{"formula": "Ti(NH3)CpCl2 adsorbed on N/Ti-terminated TiN(100)", "xc": "rev-vdW-DF2", "remark": "some starts fell apart, so it may be short-lived", "minimum adsorbate–surface Ti–N distance [Å]": 2.15, "shortest adsorbate-surface Ti-Ti bond length [Å]": 2.99, "minimum adsorbate–surface Cl–Ti distance [Å]": 2.49, "d_max(Ti-C) within the adsorbate [Å]": 2.44, "longest carbon-carbon bond length in the adsorbate [Å]": 1.42, "d(Ti–Cl) in the adsorbate [Å]": 2.52}